Calculations on the reaction CH2C* → CH2* + C* on Mo/Si-terminated tetragonal MoSi2(110) with optB88-vdW//rev-vdW-DF2 (remark: the same calculation in rev-vdW-DF2 missed its lab check) yield an activation barrier from the adsorbed reactant of 1.88 eV.
With CCSD(T)//ωB97X-D3(BJ), we obtain for the gas-phase ion-pair formation e⁻ + SeHMe → SeH⁻ + CH3⁺ + e⁻ (remark: not checked against measurements) a thermochemical threshold energy at 0 K of 10.31 eV.
With rev-vdW-DF2, we obtain for the reaction Al(CH3CH(CH2)CH3)3* → Al(CH3CH(CH2)CH3)2* + CH3CH(CH2)CH3* on Al-terminated θ-CuAl2(001) precovered with 15.9 Al per nm² (1.83 nm² cell) (remark: this method missed its lab check on clean surfaces' barriers; the surface itself rearranges; no saddle was found on the path) an energy of the proposed path's top relative to the gas-phase reactant of -1.36 eV.
With rev-vdW-DF2 on r2SCAN+rVV10 geometries, we obtain for the reaction Si-H + HF → Si-F + H2 of one molecule with one Si-H bond in hydrogenated silicon nitride glass (SiN:H, H atomic fraction 20%) represented by Si44N62H26 (at one 1.47 Å bond picked as typical, with the attacked Si bonded to H at 1.47, N at 1.74, N at 1.75 and N at 1.77 Å, and the leaving H to 1 Si) (remark: the same calculation in r2SCAN+rVV10 missed its lab check on reaction energies; the glass is a bond-switching model) a reaction energy (from the free gas and the empty glass, with the by-product removed to the gas, negative if favourable) of -1.35 eV.
With r2SCAN+rVV10, we obtain for a free-standing ZrO2 slab (parent phase: monoclinic P21/c, orientation: (010), cation layers: 6) (with 1 NH3 taken up on each face per 27 Å² cell) (remark: not checked against measurements) an effective coordination number in cation layer 1 (counted from the surface, mean of both faces) of 6.2, an effective coordination number in cation layer 2 (counted from the surface, mean of both faces) of 6.7 and an effective coordination number in cation layer 3 (counted from the surface, mean of both faces) of 6.8.
With DD-PBE0 on HSE06 geometries, we obtain for a Mg_Zn-V_Zn pair in zinc oxide (charge -1, spin 1/2, about Cs symmetry, nucleus: Mg with 4 O at 1.88 to 1.98 Å, part of the defect, 3.36 Å from the atom with the most spin) a quadrupole coupling eQVzz/h of ²⁵Mg of -6.90 MHz and a net spin on the atom (in its Voronoi cell) of -0.001 electrons.
With r2SCAN+rVV10, we obtain for the InCl3/cubic TaN(100) adsorption system (bare surface, distorted) (coverage 0.65 per nm², intact) (remark: partly dissociated, with a bond stretched by over 18%; the thin slab distorts; the surface is metastable, as it has a lower form; at best metastable, as a reacted form is lower in r2SCAN+rVV10) a net Bader charge on the adsorbate of -1.36 e and a work function change on adsorption of 0.39 eV.
With PBEsol ΔSCF on r2SCAN+rVV10 geometries, we obtain for a C atom (in C4H8O; bonded to H, C and O, and to O of the surface) of reacted butanal (turned into C4H9O2 (with OH from the slab, on Ti)) on TiN(111) with a complete O monolayer at the would-be N positions and 1/3 ML of H bound to O (coverage 1.08 per nm²) (remark: its lab check passed, but had no case like this; an idealized termination; other products may be lower) a core-level C 1s binding energy (from the Fermi level, calibrated to one measured line) of 287.46 eV.